First-principles data

PdNiSr2P2 (P-6m2) was studied in r2SCAN, where its visible light transmittance of a 10 nm film equals 46 %.

SrIrGe (P63/mmc) was studied in r2SCAN, where its visible light transmittance of a 10 nm film equals 31 %.

Ba2RhIrN2 (Pmmm) was studied in r2SCAN, where its visible light transmittance of a 10 nm film equals 52 %.

Within r2SCAN, GaIn2F6 (C2/m) is found to have a visible light transmittance of a 10 nm film of 88 %.